{"compound": "Si(100)-(2×1), with one H on each dimer atom", "system": "etch step (*Si)2(*SiH)Si(OCH3) + HF(g) → (*Si)2SiF(OCH3) + *SiH2 (HF breaking the Si-Si dimer bond), 1.18 nm² cell", "method": "HSE06-D3(BJ)//r²SCAN+rVV10", "remark": "its k-points omit Γ, so the gap may be too wide", "theoretical HOMO–LUMO gap of the thin slab before the step, including surface states [eV]": 2.08, "E_HOMO − E_vac of the slab before reaction [eV]": -5.47, "vacuum-aligned LUMO level of the starting slab [eV]": -3.39, "theoretical thin-slab bandgap (transition state, surface states included) [eV]": 2.15, "theoretical post-reaction thin-slab bandgap (products adsorbed, surface states included) [eV]": 2.15}
{"compound": "F-terminated α-cristobalite SiO2(101) (4.9 F nm⁻²)", "system": "etch step (*O)3SiF + HF(g) + NH3(g) → (*O)2SiF2 + *OH + NH3(g) (HF breaking the Si-O back bond, with NH3 as the proton's relay), 1.63 nm² surface cell", "method": "HSE06-D3(BJ)//r²SCAN+rVV10", "theoretical HOMO–LUMO gap of the thin slab before the step, including surface states [eV]": 8.23, "E_HOMO − E_vac of the slab before reaction [eV]": -10.3, "vacuum-aligned LUMO level of the starting slab [eV]": -2.07, "theoretical thin-slab band gap including surface states after the reaction step and removal of any gaseous product [eV]": 8.18, "highest occupied energy level of the slab relative to vacuum after the reaction step and removal of any gaseous product [eV]": -10.2, "bottom of the slab's unoccupied states relative to vacuum at the end of the step, with any evolved gas removed [eV]": -2.02}